{"formula": "NH2/NH-terminated β-Si3N4(0001) (6.0 NH2 nm⁻², 6.0 NH nm⁻²)", "case": "loss peak (mostly the bend of NH bonded to two Si) in the infrared difference spectrum (after less before, reacting groups only, field normal to the surface, 20 cm-1 line width) of the step N-H* + SiCl4 → N-SiCl3* + HCl, simulation cell of 1.5 nm²", "xc": "r2SCAN+rVV10", "remark": "such values missed their lab check in r2SCAN+rVV10; the product may have lower forms", "vibrational frequency in the harmonic approximation [1/cm]": 1220}
{"formula": "MgZn3Se4", "sg": "P-43m", "case": "W_i, atomically ordered alloy", "xc": "r2SCAN with HSE06 band edges", "remark": "a lower state may be missing", "zero-phonon transition energy for hole capture by the q = +1 defect [eV]": 1.61, "reorganisation energy λ for hole capture by a centre of charge +1 [eV]": 0.35, "average vibrational quantum for hole capture by a center of charge +1 [meV]": 23, "HR factor S, lower limit (h⁺ capture, charge state +1)": 14.9, "classical activation energy for non-radiative capture of a hole by the defect with charge +1 [eV]": 1.14, "emission linewidth at room temperature for hole capture by the +1 charge state [eV]": 0.33}